First-principles data

compound, symmetry, system, method, remark, result
CrCdSTe, P3m1, +0.5% uniaxial strain along [1-100], PBE, -, D(E) averaged from about 0.2 eV below to about 0.2 eV above EF 0.489 states/eV per atom; Fermi velocity averaged over the Fermi surface 3.643 10⁵ m/s; spin polarisation of the electronic states near the Fermi level 11.93 %; maximum atom-resolved spin moment 3.789 μB
KLaRu2Se6, P4/mmm, -, vdW-DF-cx, -, D(E) averaged from about 0.2 eV below to about 0.2 eV above EF 1.109 states/eV per atom; spin polarisation of the electronic states near the Fermi level -2.93 %; maximum atom-resolved spin moment 0.651 μB
La2NP, R-3m, (0001) in-plane biaxial strain of +0.5%, PBE, doubtful, D(E) averaged from about 0.2 eV below to about 0.2 eV above EF 0.096 states/eV per atom
In3Sn, Pmmn, -, LDA, -, D(E) averaged from about 0.2 eV below to about 0.2 eV above EF 0.511 states/eV per atom
Ge4Sn, I-4m2, -, PBE, doubtful, D(E) averaged from about 0.2 eV below to about 0.2 eV above EF 0.066 states/eV per atom
L12 NbRu3, -, at 2.5 GPa, PBEsol, -, D(E) averaged from about 0.2 eV below to about 0.2 eV above EF 1.077 states/eV per atom; Fermi velocity averaged over the Fermi surface 5.028 10⁵ m/s
PdCoSi4, R-3m, at 10 GPa, PBEsol, -, D(E) averaged from about 0.2 eV below to about 0.2 eV above EF 0.174 states/eV per atom
Sn4Ge3C, P-43m, -, PBE, -, D(E) averaged from about 0.2 eV below to about 0.2 eV above EF 0.098 states/eV per atom
Ge7C, P3m1, -, r2SCAN, "doubtful: the k-mesh, or the interpolation on it, may be too coarse", D(E) averaged from about 0.2 eV below to about 0.2 eV above EF 0.062 states/eV per atom
Hf2Ag, I4/mmm, -, LDA, -, D(E) averaged from about 0.2 eV below to about 0.2 eV above EF 0.426 states/eV per atom; Fermi velocity averaged over the Fermi surface 4.899 10⁵ m/s
Ta2Nb3N5, P-6m2, -, PBE, doubtful, D(E) averaged from about 0.2 eV below to about 0.2 eV above EF 0.068 states/eV per atom
AuZn3, Pm-3m, -, PW91, -, D(E) averaged from about 0.2 eV below to about 0.2 eV above EF 0.240 states/eV per atom; Fermi velocity averaged over the Fermi surface 13.80 10⁵ m/s; shear modulus (VRH average) 39.52 GPa; VRH-averaged elastic modulus E 108.2 GPa; C11 187.8 GPa; C12 111.4 GPa